Simulation summary

When Bi₂TeO₆ [P2₁/c, No. 14] is calculated with r2SCAN shifted to the HSE06 gap + spin-orbit coupling, the index of refraction at 589 nm for light polarized 19° from the c-axis is 2.08, the refractive index along the b axis at 589 nm is 2.12 and the index of refraction at 15° to the a-axis for a wavelength of 589 nm is 2.17.

When CaTi2WO8 [C2/m] is calculated with r2SCAN shifted to the HSE06 gap, the index of refraction at 25° to the a-axis for a wavelength of 589 nm is 2.29, the refractive index along the b axis at 589 nm is 2.37 and the index of refraction at 589 nm for light polarized 30° from the c-axis is 2.41.

We ran r2SCAN+rVV10 shifted to the HSE06 gap on Cs₂HoLuS₄ [P3̄m1, No. 164] and found that its n_⊥c (λ = 589 nm) is 2.30 and its refractive index n_c at 589 nm is 2.25.

When ordered Hg₀.₅Zn₀.₅Te [Cm, No. 8] is calculated with r2SCAN+rVV10 shifted to the HSE06 gap, the refractive index along a* (λ = 589 nm) is 3.49, the refractive index along the b axis at 589 nm is 3.58 and the refractive index n_c at 589 nm is 3.58.